DFT results

When Tl$_2$Se (thallous selenide) (space group No. 194) is calculated with r2SCAN+rVV10, the density is 8.29 g/cm³, the energy above competing phases is 32 meV/atom, the cohesive energy is 2.86 eV/atom and the states at Fermi level is 0.08 per eV per atom. In the lab, Tl2Se (phase not stated) shows a density of 9.05 g/cm³ (298 K) and a cohesive energy of 2.37 eV per atom (heats of formation).
We ran r²SCAN on CaNi$_4$P$_2$ (space group No. 136) and found that its volume is 12.7 Å³ per atom.
We ran r2SCAN+rVV10 on the (001) surface plane of Cr$_2$Mn$_3$ (space group No. 139) and found that its surface energy is 2.22 J/m².
We ran r2SCAN+U on the (110) surface plane of MnO$_2$ (manganese dioxide) (space group No. 87) and found that its ionization energy is 7.64 eV.
When BiRuO$_5$ (space group No. 2) is calculated with r2SCAN+rVV10, the theoretical band gap is 0.08 eV.
When Ir$_2$FeGa (space group No. 131) is calculated with r²SCAN, the largest atomic moment is 3.41 μB, the magnetisation is 0.48 T, the size of the spin polarisation at Fermi level is 6 % and the lead of parallel spins over the best other order is -40 meV per magnetic atom.
When Mg$_5$P$_2$Te$_2$ (space group No. 11) is calculated with r2SCAN+rVV10, the density is 3.24 g/cm³, the energy above competing phases is 71 meV/atom and the cohesive energy is 3.19 eV/atom.
We ran r²SCAN on BaTe$_2$ (barium ditelluride) (space group No. 140) and found that its density is 5.49 g/cm³ and its cohesive energy is 3.62 eV/atom.
When LiMgGaAlPbBi (space group No. 6) is calculated with r²SCAN, the volume is 24.3 Å³ per atom.
We ran PBEsol+DMFT at 600 K with a fixed double counting, paramagnetic on Ti2Fe2Co2SnGe (space group P4mm) (double counting: fixed, bands: pbesol, kelvin: 600) and found that its paramagnet's gap by DMFT is 0.0 eV, its mass enhancement by DMFT is 1.91, its electronic heat capacity coefficient γ by DMFT, per formula unit is 40.2 mJ/(mol K²), its paramagnet's largest lasting local moment along one axis by DMFT is 0.52 μB and its largest instantaneous local moment along one axis by DMFT is 1.75 μB.
When Ca$_2$Cu$_5$N$_3$ (space group No. 123) is calculated with r²SCAN, the volume is 14.9 Å³ per atom.
When Lu$_3$Fe$_6$Ge$_2$SiC$_3$ (space group No. 63) is calculated with r²SCAN, the bulk modulus is 145 GPa.
When Mn$_2$TiWO$_6$ (space group No. 1) is calculated with HSE, the formation energy is -2.27 eV per atom.
When Ta$_3$V (space group No. 223) is calculated with r²SCAN, the magnetic moment is 0.00 μB per atom.
We ran r²SCAN on FeAl (iron monoaluminide) (space group No. 11) (remark: not an altermagnet) and found that its spin polarisation of a current along its best direction is 0.00 %, its largest altermagnetic splitting is 0.00 eV and its mean altermagnetic splitting is 0.000 eV.
When the (031) surface of PdTiO4 (space group Pmn21) is calculated with r²SCAN (remark: may be polar), the surface energy is 1.42 J/m².